{"compound": "ordered GeS0.25Se1.75", "space_group": "No. 156", "method": "SOGGA11", "remark": "doubtful: it includes the strain energy of another functional's geometry", "formation energy from the elements [eV/atom]": 0.01}
{"compound": "HfSi5Mo2Ru4", "space_group": "No. 139", "method": "PET-OMAD-S (machine-learned potential)", "formation energy from the elements [eV/atom]": -0.60}
{"compound": "HfAu", "space_group": "No. 129", "method": "r²SCAN", "formation energy from the elements [eV/atom]": -0.60}
{"compound": "Li2AgAuTiS4", "space_group": "No. 23", "method": "r²SCAN+D3(BJ)", "formation energy from the elements [eV/atom]": -1.06}
{"compound": "Li2CrOF5", "space_group": "No. 8", "method": "vdW-DF-cx", "remark": "doubtful: it includes the strain energy of another functional's geometry", "formation energy from the elements [eV/atom]": -2.70}
{"compound": "ordered AgZnInSe1.5S1.5", "space_group": "No. 1", "method": "SevenNet-0+D3(BJ) (machine-learned potential)", "formation energy from the elements [eV/atom]": -0.52}
{"compound": "SrAg2Al", "space_group": "R3m", "method": "HSE06", "formation energy from the elements [eV/atom]": -0.18}
{"compound": "V3C4", "space_group": "No. 71", "method": "r²SCAN+D3(BJ)-ATM", "remark": "doubtful: the cell's symmetry or starting geometry may have kept it from a lower structure", "formation energy from the elements [eV/atom]": 0.32}